Crystal & Symmetry & System & Functional & Result \\
\hline
Mg$_2$Ta$_2$V$_2$O$_9$ & P$\bar{3}$c1, #165 & temperature: 300 & Boltzmann equation in r2SCAN & mean phonon Γ/ω at 300 K (r2SCAN BTE) 1.56 %; fraction of the phonon thermal conductivity carried by interband tunneling at 300 K (r2SCAN BTE) 4.51 % \\
Cs$_2$VSe$_3$ & Cmcm, #63 & temperature: 300 & Boltzmann equation in r2SCAN & mean phonon Γ/ω at 300 K (r2SCAN BTE) 4.30 %; fraction of the phonon thermal conductivity carried by interband tunneling at 300 K (r2SCAN BTE) 14.00 % \\
RbHgCd$_2$Te$_3$ & P4$_2$/mnm, #136 & temperature: 300 & Boltzmann equation in r2SCAN & mean phonon Γ/ω at 300 K (r2SCAN BTE) 10.16 % \\
MgCrRhS4 & Imma & temperature: 300 & Boltzmann equation in r2SCAN & mean phonon Γ/ω at 300 K (r2SCAN BTE) 0.44 %; fraction of the phonon thermal conductivity carried by interband tunneling at 300 K (r2SCAN BTE) 0.72 % \\
Cs$_2$MgCl$_4$ & Pnma, #62 & temperature: 300 & Boltzmann equation in r2SCAN & mean phonon Γ/ω at 300 K (r2SCAN BTE) 36.32 % \\
Tl$_3$InTeSe$_3$ & Cm, #8 & temperature: 300 & Boltzmann equation in r2SCAN+rVV10 & mean phonon Γ/ω at 300 K (r2SCAN BTE) 10.39 % \\
Ru2TaIn & Fm-3m & temperature: 300 & Boltzmann equation in r2SCAN+rVV10 & mean phonon Γ/ω at 300 K (r2SCAN BTE) 0.39 %; fraction of the phonon thermal conductivity carried by interband tunneling at 300 K (r2SCAN BTE) 0.61 % \\
Sm$_2$BeO$_4$ & Pna2$_1$, #33 & temperature: 300 & Boltzmann equation in r2SCAN & mean phonon Γ/ω at 300 K (r2SCAN BTE) 5.00 %; fraction of the phonon thermal conductivity carried by interband tunneling at 300 K (r2SCAN BTE) 62.00 % \\